HSE06 run on TaRhAgCu [F4̄3m, cubic] (remark: doubtful: the cell is unstable against strain in DFT) finished: second-order elastic constant C11 = 167.3 GPa, second-order elastic constant C12 = 203.4 GPa, second-order elastic constant C44 = 52.82 GPa
SevenNet-l3i5 (machine-learned potential) run on SiRu₂O₆ [P3̄1m, trigonal] finished: second-order elastic constant C11 = 305.5 GPa, second-order elastic constant C12 = 363.6 GPa, second-order elastic constant C13 = 253.3 GPa, second-order elastic constant C33 = 442.8 GPa, second-order elastic constant C44 = 157.7 GPa
PBEsol run on MoTaV₂Ge₂ [P4mm, tetragonal] (remark: doubtful: the cell is unstable against strain in DFT) finished: second-order elastic constant C11 = 193.6 GPa, second-order elastic constant C12 = 276.9 GPa, second-order elastic constant C13 = 146.4 GPa, second-order elastic constant C33 = 365.8 GPa, second-order elastic constant C44 = 66.30 GPa
LDA run on CsZnSb [F4̄3m, cubic] (remark: doubtful: the cell is unstable against strain in DFT) finished: second-order elastic constant C11 = 74.27 GPa, second-order elastic constant C12 = 6.89 GPa, second-order elastic constant C44 = -22.31 GPa
r2SCAN run on KBiF₆ [P312, trigonal] (remark: doubtful: it relaxed to a cell whose proportions differ from the given one's by over 8%) finished: second-order elastic constant C11 = 10.88 GPa, second-order elastic constant C12 = 6.81 GPa, second-order elastic constant C13 = 13.30 GPa, second-order elastic constant C33 = 30.33 GPa, second-order elastic constant C44 = 14.16 GPa
SevenNet-0 (machine-learned potential) run on LiYS₂ [P3̄m1, trigonal] finished: second-order elastic constant C11 = 93.62 GPa, second-order elastic constant C12 = 33.14 GPa, second-order elastic constant C13 = 12.73 GPa, second-order elastic constant C33 = 85.22 GPa, second-order elastic constant C44 = 1.67 GPa
LDA run on LaSn₂ [I4₁/amd, tetragonal] (remark: doubtful: the cell is unstable against strain in DFT) finished: second-order elastic constant C11 = 93.64 GPa, second-order elastic constant C12 = 48.55 GPa, second-order elastic constant C13 = 38.96 GPa, second-order elastic constant C33 = 101.7 GPa, second-order elastic constant C44 = -10.82 GPa
SevenNet-0 (machine-learned potential) run on MoZn₃ [P4/mmm, tetragonal] finished: second-order elastic constant C11 = 108.1 GPa, second-order elastic constant C12 = 152.6 GPa, second-order elastic constant C13 = 87.31 GPa, second-order elastic constant C33 = 143.5 GPa, second-order elastic constant C44 = 5.37 GPa
MACE-MPA-0 (machine-learned potential) run on LiKO [R3m, rhombohedral] finished: second-order elastic constant C11 = 78.88 GPa, second-order elastic constant C12 = 20.46 GPa, second-order elastic constant C13 = 13.66 GPa, second-order elastic constant C33 = 97.30 GPa, second-order elastic constant C44 = 0.34 GPa
MACE-MPA-0 (machine-learned potential) run on AgPdH₃ [P6₃/mmc, hexagonal] finished: second-order elastic constant C11 = 65.60 GPa, second-order elastic constant C12 = 69.27 GPa, second-order elastic constant C13 = 44.90 GPa, second-order elastic constant C33 = 289.4 GPa, second-order elastic constant C44 = 8.78 GPa
PET-OMAD-S (machine-learned potential) run on Mg3SnTe4 [I-42m] finished: second-order elastic constant C11 = 43.25 GPa, second-order elastic constant C12 = 31.73 GPa, second-order elastic constant C13 = 29.26 GPa, second-order elastic constant C33 = 39.75 GPa, second-order elastic constant C44 = -0.97 GPa
PBEsol run on Ca₂AsH [P3̄m1, trigonal] (remark: doubtful: the cell is unstable against strain in DFT) finished: second-order elastic constant C11 = 67.72 GPa, second-order elastic constant C12 = 18.17 GPa, second-order elastic constant C13 = 0.65 GPa, second-order elastic constant C33 = 57.57 GPa, second-order elastic constant C44 = -6.19 GPa
MACE-MPA-0 (machine-learned potential) run on VRuAuZn [F4̄3m, cubic] (remark: doubtful: the cell is unstable against strain in DFT) finished: second-order elastic constant C11 = 156.1 GPa, second-order elastic constant C12 = 175.1 GPa, second-order elastic constant C44 = 29.88 GPa
PBEsol run on CaZn₃Te₄ [P4̄m2, tetragonal] (remark: doubtful: the cell is unstable against strain in DFT) finished: second-order elastic constant C11 = 69.51 GPa, second-order elastic constant C12 = 19.09 GPa, second-order elastic constant C13 = 35.46 GPa, second-order elastic constant C33 = 66.08 GPa, second-order elastic constant C44 = -21.90 GPa
PBEsol run on MgTiPtIr [F4̄3m, cubic] (remark: doubtful: the cell is unstable against strain in DFT) finished: second-order elastic constant C11 = 115.2 GPa, second-order elastic constant C12 = 229.6 GPa, second-order elastic constant C44 = 96.19 GPa
PBEsol run on PbTiO₃ [R3c, rhombohedral] (remark: doubtful: the cell is unstable against strain in DFT) finished: second-order elastic constant C11 = 258.9 GPa, second-order elastic constant C12 = 97.21 GPa, second-order elastic constant C13 = 59.42 GPa, second-order elastic constant C33 = 199.2 GPa, second-order elastic constant C44 = -45.42 GPa
PBEsol run on Ti2Ir3Ga [P4/mmm] (remark: doubtful: the cell is unstable against strain in DFT) finished: second-order elastic constant C11 = 112.8 GPa, second-order elastic constant C12 = 380.5 GPa, second-order elastic constant C13 = 185.2 GPa, second-order elastic constant C33 = 416.6 GPa, second-order elastic constant C44 = 92.27 GPa
MACE-MPA-0 (machine-learned potential) run on Ga₄Si [I4/m, tetragonal] (remark: doubtful: it relaxed to a cell whose proportions differ from the given one's by over 8%) finished: second-order elastic constant C11 = 52.50 GPa, second-order elastic constant C12 = 54.59 GPa, second-order elastic constant C13 = 60.39 GPa, second-order elastic constant C33 = 79.38 GPa, second-order elastic constant C44 = 14.76 GPa
MACE-MPA-0 (machine-learned potential) run on YLuCuO₂ [I4mm, tetragonal] finished: second-order elastic constant C11 = 105.7 GPa, second-order elastic constant C12 = 33.10 GPa, second-order elastic constant C13 = 14.46 GPa, second-order elastic constant C33 = 48.90 GPa, second-order elastic constant C44 = -8.57 GPa
PET-OMat-S (machine-learned potential) run on Mn₂FePb [F4̄3m, cubic] (remark: not the ground state) finished: second-order elastic constant C11 = 16.86 GPa, second-order elastic constant C12 = 49.19 GPa, second-order elastic constant C44 = 29.68 GPa
r2SCAN run on Cd₃SnTe₄ [I4̄2m, tetragonal] (remark: doubtful: the cell is unstable against strain in DFT) finished: second-order elastic constant C11 = 42.70 GPa, second-order elastic constant C12 = 33.09 GPa, second-order elastic constant C13 = 32.67 GPa, second-order elastic constant C33 = 42.73 GPa, second-order elastic constant C44 = -10.03 GPa
PET-MAD-S 1.6 (machine-learned potential) run on KCaAt₃ [P6₃/mmc, hexagonal] finished: second-order elastic constant C11 = 21.15 GPa, second-order elastic constant C12 = 6.28 GPa, second-order elastic constant C13 = 3.26 GPa, second-order elastic constant C33 = 19.95 GPa, second-order elastic constant C44 = -1.28 GPa
PBEsol run on ordered TiTa₀.₅Nb₀.₅Ge [P4̄m2, tetragonal] (remark: doubtful: the cell is unstable against strain in DFT) finished: second-order elastic constant C11 = 175.8 GPa, second-order elastic constant C12 = 203.2 GPa, second-order elastic constant C13 = 84.07 GPa, second-order elastic constant C33 = 331.8 GPa, second-order elastic constant C44 = 62.96 GPa
PBEsol run on AgSnSb [F4̄3m, cubic] finished: second-order elastic constant C11 = 96.45 GPa, second-order elastic constant C12 = 53.31 GPa, second-order elastic constant C44 = -0.28 GPa